DFT results

formula  symmetry  case  functional  result  measured
Bi<sub>2</sub>O<sub>2</sub>Se  I4/mmm, no. 139  strained +1.5% in shear between [001] and [110]  HSE06  lowest optical phonon at the zone centre (negative if imaginary) 22.04 cm⁻¹  -
Mg<sub>3</sub>Y<sub>2</sub>Mn  P4/mmm, no. 123  -  LDA  density of states within about 0.4 eV of the Fermi level 0.939 states/eV per atom; spin polarisation near the Fermi level -10.63 %; largest spin moment on one atom 4.106 μB  -
MgH<sub>2</sub>  Pnma, no. 62  -  RPA@r2SCAN  energy relative to the rutile structure 108.0 meV/atom  -
BaAuInGe<sub>2</sub>  I4mm, no. 107  -  r2SCAN  resistivity from phonons at 300 K (in the basal plane) 14.39 μΩ cm; resistivity from phonons at 300 K (along c) 30.13 μΩ cm; electron-phonon coupling constant λ 0.433; electrons' mean free path at 300 K 9.916 nm  -
NbPd<sub>2</sub>  I4/mmm, no. 139  -  optB88-vdW  computed band gap 0.00 eV  -
Nb<sub>2</sub>C  P-3m1, no. 164  +0.8% equibiaxial strain in (10-10)  PBEsol  computed band gap 0.00 eV  unstrained NbC0.5 (alloy, orthorhombic): band gap 0 eV (a metal, no gap)
MgMo<sub>2</sub>O<sub>4</sub>  Fd-3m, no. 227  at p = 9 GPa  PBEsol+DMFT  largest lasting moment of a d shell in the paramagnet 0.322 μB; largest instantaneous moment of a d shell 1.734 μB; mass enhancement of the quasiparticles 1.403  -
MoPd2Ir  Cmcm  -  HSEsol  transverse speed of sound in a polycrystal 2.612 km/s; elastic Debye temperature 360.8 K  -